{"formula": "Ag3AlSe3", "sg": "P21/c", "xc": "r²SCAN+rVV10", "average Bader charge of Ag [e]": 0.29, "average Bader charge of Al [e]": 2.21, "average Bader charge of Se [e]": -1.03}
{"formula": "La4BCl4", "sg": "C2/m", "xc": "r²SCAN+rVV10", "average Bader charge of La [e]": 1.40, "average Bader charge of B [e]": -2.18, "average Bader charge of Cl [e]": -0.86}
{"formula": "Zr3Co2", "sg": "C2/m", "xc": "r²SCAN", "average Bader charge of Zr [e]": 1.07, "average Bader charge of Co [e]": -1.61}
{"formula": "Ca2LaPt9", "sg": "R-3m", "xc": "r²SCAN", "average Bader charge of Ca [e]": 1.43, "average Bader charge of La [e]": 1.76, "average Bader charge of Pt [e]": -0.51}
{"formula": "C16H11NO3", "sg": "P-1", "xc": "r²SCAN+rVV10", "average Bader charge of C [e]": 0.20, "average Bader charge of H [e]": 0.16, "average Bader charge of O [e]": -1.21, "average Bader charge of N [e]": -1.34}
{"formula": "Ca3Al2", "sg": "C2/c", "xc": "r²SCAN", "average Bader charge of Ca [e]": 1.26, "average Bader charge of Al [e]": -1.89}
{"formula": "KAlVF6", "sg": "Imma", "xc": "r²SCAN+U", "average Bader charge of K [e]": 0.94, "average Bader charge of Al [e]": 2.64, "average Bader charge of V [e]": 1.63, "average Bader charge of F [e]": -0.87}
{"formula": "CuAlTeS", "sg": "I212121", "xc": "r²SCAN", "average Bader charge of Cu [e]": 0.39, "average Bader charge of Al [e]": 2.18, "average Bader charge of Te [e]": -1.14, "average Bader charge of S [e]": -1.43}
{"formula": "BaLaAlO4", "sg": "P21/m", "xc": "r²SCAN", "average Bader charge of Ba [e]": 1.60, "average Bader charge of La [e]": 2.11, "average Bader charge of Al [e]": 2.53, "average Bader charge of O [e]": -1.56}
{"formula": "VP4O12", "sg": "Pbcn", "xc": "r²SCAN+U", "average Bader charge of V [e]": 2.36, "average Bader charge of P [e]": 3.87, "average Bader charge of O [e]": -1.49}
{"formula": "LaFeGa2", "sg": "Cmmm", "xc": "r²SCAN", "average Bader charge of La [e]": 1.47, "average Bader charge of Fe [e]": -0.20, "average Bader charge of Ga [e]": -0.64}
{"formula": "HfMnRu2", "sg": "Fm-3m", "xc": "r²SCAN", "average Bader charge of Hf [e]": 1.57, "average Bader charge of Mn [e]": 0.65, "average Bader charge of Ru [e]": -1.11}
{"formula": "Bi2S3", "sg": "C2/m", "xc": "r²SCAN+rVV10", "average Bader charge of Bi [e]": 1.37, "average Bader charge of S [e]": -0.91}
{"formula": "RhSbSe", "sg": "P213", "xc": "r²SCAN", "average Bader charge of Rh [e]": -0.19, "average Bader charge of Sb [e]": 0.66, "average Bader charge of Se [e]": -0.47}
{"formula": "ScPd2Cu2", "sg": "C2/m", "xc": "r²SCAN", "average Bader charge of Sc [e]": 1.63, "average Bader charge of Pd [e]": -0.69, "average Bader charge of Cu [e]": -0.13}
{"formula": "VCoGa2", "sg": "P4/mmm", "xc": "r²SCAN", "average Bader charge of V [e]": 0.64, "average Bader charge of Co [e]": -0.36, "average Bader charge of Ga [e]": -0.14}
{"formula": "Pd2SnSb", "sg": "P-6m2", "xc": "r²SCAN", "average Bader charge of Pd [e]": -0.52, "average Bader charge of Sn [e]": 0.67, "average Bader charge of Sb [e]": 0.37}
{"formula": "Sr5Ge7", "sg": "P-62m", "xc": "r²SCAN", "average Bader charge of Sr [e]": 1.34, "average Bader charge of Ge [e]": -0.95}
{"formula": "TlAsClF3", "sg": "P-1", "xc": "r²SCAN", "average Bader charge of Tl [e]": 0.84, "average Bader charge of As [e]": 2.00, "average Bader charge of Cl [e]": -0.70, "average Bader charge of F [e]": -0.71}
{"formula": "PbHgO", "sg": "P4/nmm", "xc": "r²SCAN+rVV10", "average Bader charge of Pb [e]": 1.26, "average Bader charge of Hg [e]": -0.05, "average Bader charge of O [e]": -1.21}
{"formula": "Mg5InGa4", "sg": "P4/mmm", "xc": "r²SCAN", "average Bader charge of Mg [e]": 1.53, "average Bader charge of In [e]": -1.26, "average Bader charge of Ga [e]": -1.60}
{"formula": "Ag5Ga3", "sg": "P-4m2", "xc": "r²SCAN", "average Bader charge of Ag [e]": -0.11, "average Bader charge of Ga [e]": 0.19}
{"formula": "Gd2Si2O7", "sg": "C2/m", "xc": "r²SCAN", "average Bader charge of Gd [e]": 2.24, "average Bader charge of Si [e]": 3.33, "average Bader charge of O [e]": -1.59}
{"formula": "La8SnAs5", "sg": "I-4", "xc": "r²SCAN+rVV10", "average Bader charge of La [e]": 1.32, "average Bader charge of Sn [e]": -1.74, "average Bader charge of As [e]": -1.77}